Calculated properties

We ran optB88-vdW//rev-vdW-DF2 on the reaction AlHF* → AlF* + H* on Pt(111) (remark: this method puts whole depositions too far uphill) and found that its reaction energy E_rxn, non-interacting separate adsorbates is -1.31 eV.
When the reaction TaH(NH3)Cp2* → TaHCp2* + NH3* on N-terminated ε-TaN(10-11) is calculated with r2SCAN+rVV10//rev-vdW-DF2 (remark: this method puts whole depositions too far uphill; an adsorbate's ring lies on the surface, and has nearly left its metal), the reaction energy E_rxn, non-interacting separate adsorbates is -1.63 eV.
When the ligand transfer F* + B(NMe2)3 → NMe2* + BF(NMe2)2, which hands NMe2 to a top Li atom (originally bonded to 5 F) on LiF(100) (1.18 nm² cell) is calculated with ωB97M-V//r2SCAN+rVV10 (remark: not checked against measurements; a surface atom is also pulled from its site), the reaction energy to the adsorbed products, referenced to the separated reactants, excluding desorption is 2.29 eV.
We ran optB88-vdW//rev-vdW-DF2 on cleavage of hydrogen from surface-bound CH3CCH2, with CH2CCH2 and H both staying adsorbed, on NiAl(100) terminated by aluminum (remark: not checked against measurements) and found that its reaction energy E_rxn, non-interacting separate adsorbates is -0.46 eV.